{"compound": "Si", "system": "interstitial tantalum atom (Ta(i)), charge +1, spin 1, about C3v symmetry, nucleus: Si with 4 Si at 2.33 to 2.36 Å, 4.82 Å from the atom with the most spin, mean of 3 alike", "method": "DD-PBE0 on HSE06 geometries", "remark": "the ground state is unsure; sensitive to the k-mesh; the isotropic part lacks core polarization", "²⁹Si Fermi contact term [MHz]": -13.8, "anisotropic part b of the silicon-29 hyperfine interaction (where A∥ = a + 2b) [MHz]": -1.66}